Simulation summary

Bi2 Mg1 O6 Sn1 (space group R3) was studied in r2SCAN+rVV10, where its density equals 8.32 g/cm³, its energy above competing phases equals 26 meV/atom and its cohesive energy equals 4.58 eV/atom. Within r2SCAN, a (1 1 2)-oriented surface of Au1 Cd3 Pd4 (space group Pmmm) is found to have a work function of 4.58 eV. Na1 O4 Sc1 Sn1 (space group Pmc2_1) was studied in HSE06, where its theoretical least direct gap equals 4.67 eV. O72 Sr11 V24 Zn1 (space group Pm) was studied in HSE06, where its theoretical band gap equals 4.18 eV.